orthorhombic Co2P | r2SCAN (remark: doubtful: it includes the strain energy of another functional's geometry) | energy of formation -0.4 eV per atom [experiment: formation enthalpy -45 kcal/mol (298 K)]
NbIrSi (Pnma) | PBEsol | energy of formation -0.9 eV per atom